Simulation summary

fully OH-passivated Si(111) (one group on each first-layer atom), gain peak (mostly the umbrella of CH3 bonded to Si) in the infrared difference spectrum (after less before, reacting groups only, field normal to the surface, 20 cm-1 line width) of the step O-H* + SiMe3(NMe2) → O-SiMe3* + HNMe2, 1.2 nm² surface cell by r²SCAN+rVV10 (remark: an idealized termination; the product may have lower forms) → harmonic normal-mode frequency 1270 cm-1
cubic Y2O3, Al dopant on an Y site neighboring an O vacancy defect, charge -1, spin 1/2, on the Y site with 6 O at a mean 2.28 Å, about C1 symmetry, nucleus: Y with 5 O at 2.18 to 2.34 Å, 4.12 Å from the atom with the most spin by DFT-HSE06 → atomic spin population (Voronoi partitioning) 0.201 electrons, site-projected net spin of s character (PAW sphere) 0.016 electrons, l = 1 component of the spin population in the atom's PAW sphere 0.041 electrons, integrated d spin density inside the atomic PAW sphere 0.056 electrons, f-electron spin density integrated over the atomic PAW sphere 0.002 electrons
zincite (ZnO), K dopant on a Zn site, N_defect = 1e20 cm^-3, charge state -1, free-carrier scattering omitted by HSE06 (partly with r²SCAN force constants) + T-matrix and Boltzmann transport (remark: the same calculation in r2SCAN missed its lab check on dopants that give free carriers; the defect's scattering is probably a little low) → average phonon-defect scattering rate at 1.5 THz due to force-constant changes only 14 ns⁻¹, average phonon-defect scattering rate at 2 THz due to force-constant changes only 110 ns⁻¹, average phonon-defect scattering rate at 3 THz due to force-constant changes only 56 ns⁻¹, average phonon-defect scattering rate at 4 THz due to force-constant changes only 48 ns⁻¹
wurtzite GaN, Mg dopant on a Ga site neighboring a Ga vacancy defect, total magnetic moment 2 μB for q = -2 and 1 μB for q = -3 by DFT-r2SCAN (remark: the pair isn't bound at some charges) → mass-weighted atomic displacement between the relaxed -2 and -3 charge states 1.49 amu^½ Å, maximum displacement of any atom between the q = -2 and q = -3 geometries 0.10 Å
formation of cyclo[CCCHCH(O)CH]* and H* from cyclo[CCHCH(O)CHCH]* on the Ir(100) facet by optB88-vdW//rev-vdW-DF2 (remark: the same calculation in rev-vdW-DF2 missed its lab check) → transition-state energy relative to the adsorbed reactant 0.54 eV
rhombohedral LaAlO3, N dopant on an O site, total spin moment of 0 μB in the +3 charge state and 1 μB in the +2 charge state, with a metastable structure in the +2 charge state by DFT-HSE06 (remark: it has rearranged away from the named sites; one charge is never the lowest (negative U); such energies were too low in their lab check) → vertical photoionisation energy for electron release from charge state +2 2.45 eV, vertical optical emission energy, defect to valence band, charge +2 before capture 3.02 eV
single Ti atom adsorbed at a close-packed step of Au(100) by DFT-PBEsol (remark: the same calculation in r2SCAN+rVV10 missed its lab check on metal adatoms; the adatom is metastable, as it's lower once it enters or rearranges the surface) → energy change on adsorbing a free atom at the step's foot (negative if bound) -5.451 eV
NbN [Fm-3m, No. 225], [111] tensile test under a steady hydrostatic tensile preload of 2 GPa, otherwise free to deform, stress and strain zeroed after preloading by DFT-r2SCAN (remark: in r2SCAN the structure is unstable, or nearly so, even before it's strained) → transverse strain along [1-10] at 1% tensile strain -0.4 %, transverse strain along [1-10] at 2.5% tensile strain -1.0 %, transverse strain along [1-10] at 5% tensile strain -1.9 %, transverse strain along [1-10] at 7.5% tensile strain -2.8 %, transverse strain along [1-10] at 10% tensile strain -3.6 %, transverse strain along [1-10] at 12.5% tensile strain -4.6 %
antiferrodistortive SrTiO3, Mg dopant on a Ti site neighboring a H interstitial, charge 0, spin 1/2, about C1 symmetry, nucleus: Sr with 12 O at 2.61 to 2.92 Å, 2.81 Å from the atom with the most spin by r²SCAN on HSE06 geometries (remark: this charge is never the stable one; some of the distortion may be the host's own; the isotropic part lacks core polarization) → isotropic ⁸⁷Sr hyperfine coupling constant 3.99 MHz, ⁸⁷Sr anisotropic hyperfine coupling b (A∥ = a + 2b) -0.19 MHz
first transition state for Si-N bond cleavage in the silicon nitride cluster model SiF3-NHSiH3 by H3PO4 in water, 6 further explicit waters, etchant at 1 mol/L, associative path; at this point: Si-O forms by ωB97M-V/SMD//B3LYP-D4 → Wiberg bond index of the Si–N bond to the leaving group 0.85, IAO atomic charge at the Si centre 2.01 e, intrinsic atomic orbital (IAO) charge of the departing nitrogen -1.20 e, Wiberg bond index of the forming Si–O bond 0.20
hydroxylated α-Al2O3(1-102), with 4.1 terminal OH and 4.1 bridging OH per nm², recoil ejection of Al(OH) from the surface, center-of-mass impulse on Al(OH) along the outward normal, with its Al atom 2.26 Å below the highest atom and 5 Al-O bonds to the substrate, cell area 1.22 nm², T = 0 K by r²SCAN molecular dynamics (remark: not checked against measurements; the threshold for a recoil of one of its atoms alone could be quite different) → threshold recoil energy 20.7 eV, ratio of threshold recoil energy to frozen-atom removal energy 1.66
reaction Ru(CH2CHCHCH2)(PhEt)* + O* → Ru(PhEt)* + CH2CHCHCH2O* on Ru(0001) precovered with 7.5 O per nm², 1.59 nm² cell, PhEt: ethylbenzene by r²SCAN+rVV10//rev-vdW-DF2 (remark: the same calculation in rev-vdW-DF2 missed its lab check on clean surfaces' barriers; an adsorbate's ring lies on the surface, and has nearly left its metal; an adsorbed state may be short-lived; the barrier may be far too high, as the path may not begin at the reactant's lowest pose; only an estimate, as no saddle converged) → E_act vs. separately adsorbed reactants 2.00 eV